Computed values

We ran HSE06 on the $\mathrm{Sc_{Hf}}$–$\mathrm{In_{Hf}}$ complex in monoclinic hafnium oxide [P2$_{1}$/c, monoclinic] (charge -1, spin 1/2, about C1 symmetry, nucleus: Hf with 7 O at 2.05 to 2.25 Å, 2.1 Å from the atom with the most spin) (remark: a lower, rearranged state exists; the isotropic part lacks core polarization) and found that its principal ¹⁷⁷Hf hyperfine value (smallest in size) is -17.4 MHz, its principal ¹⁷⁷Hf hyperfine value (middle in size) is -17.8 MHz and its principal ¹⁷⁷Hf hyperfine value (largest in size) is -19.8 MHz.